formula, system, theory, remark, result
amorphous InGaZnO4 of low density (5.24 g/cm³), "Ga atom (neighbours O at 1.88, 1.94, 2.00 and 2.04 Å; H at 1.59 Å; nearest metal Zn at 3.06 Å; 1.59 Å from the defect) at an O vacancy holding one H (charge 0; as H on metal; the missing O was bonded to 2 Ga and 1 Zn; nearest metals Ga at 1.8 Å, Ga at 2.0 Å, Zn at 2.3 Å, In at 3.4 Å and In at 3.9 Å)", r²SCAN, not checked against measurements; a learned potential made the glass; it may ionize in a larger cell; this method's Ga and In couplings were 30 to 70% too small in two measured radicals; the isotropic part lacks core polarization; this form is never the stable one in HSE06, isotropic ⁶⁹Ga hyperfine coupling 285 MHz; principal ⁶⁹Ga hyperfine value (smallest in size) 272 MHz; principal ⁶⁹Ga hyperfine value (middle in size) 272 MHz; principal ⁶⁹Ga hyperfine value (largest in size) 311 MHz
NbSi2(10-12) slab with one Mo atom substituted at the Nb site 1.2 Å below its Si-terminated surface, -, RPBE on rescaled rev-vdW-DF2 geometries, the same calculation in rev-vdW-DF2 missed its lab check on pure metals, "substitution energy (Mo taken from solid Mo, Nb returned to solid Nb) 0.29 eV; segregation energy (from the like site 4.1 Å deep, negative if this site is favored) -0.02 eV"